Compound & Space group & Case & Functional & Remark & Result & experiment \\
\hline
reaction MoCp(CO)2(NO)* → Mo(cyclo[CCHCHCHCH])(CO)2(NO)* + H* on Mo(110) precovered with 1.7 (Cp) per nm² & - & 1.75 nm² of surface per periodic cell & RPBE//rev-vdW-DF2 & an adsorbed state may be short-lived; it may split as it lands; the barrier may be too high, as the path starts above the reactants' lowest state & activation barrier relative to the adsorbed reactant 2.68 eV & - \\
titanium(III) nitride & Fm$\bar{3}$m & (335) face, off-axis (111) (N termination), non-reconstructed, step termination of lowest PBEsol energy at midpoint μ, min. coordination 3 at N, nitrogen deficiency of 0.33 atoms/period after accounting for bulk and terraces & LDA on rescaled PBEsol geometries & not checked against measurements & electron work function 6.0 eV & TiN (Fm-3m): work function 4.7 eV \\